Computed values

Q: What does HSE06 give for Li6Bi8O22(O2) (P-1)?
A: The theoretical direct band gap is 1.96 eV and the theoretical SOC-corrected band gap is 1.95 eV.